Calculated properties

r²SCAN+rVV10 run on SnF4 (I4/mmm), at 600 K finished: 50% quantile of the κL-weighted phonon frequency distribution for a 100 nm grain size = 81 cm⁻¹, 90% quantile of the κL-weighted phonon frequency distribution for a 100 nm grain size = 205 cm⁻¹
r²SCAN+U run on AlCrMoO6 (P42nm, No. 102), T/K = 600 finished: 50% quantile of the κL-weighted phonon frequency distribution for a 100 nm grain size = 126 cm⁻¹, 90% quantile of the κL-weighted phonon frequency distribution for a 100 nm grain size = 300 cm⁻¹
r²SCAN run on Ag2AlBSe4 (I-4, No. 82), T/K = 300 finished: 50% quantile of the κL-weighted phonon frequency distribution for a 100 nm grain size = 40 cm⁻¹, 90% quantile of the κL-weighted phonon frequency distribution for a 100 nm grain size = 160 cm⁻¹
r²SCAN+U run on Fe2BP3O12 (P63/m, No. 176), T/K = 600 finished: 50% quantile of the κL-weighted phonon frequency distribution for a 100 nm grain size = 69 cm⁻¹, 90% quantile of the κL-weighted phonon frequency distribution for a 100 nm grain size = 263 cm⁻¹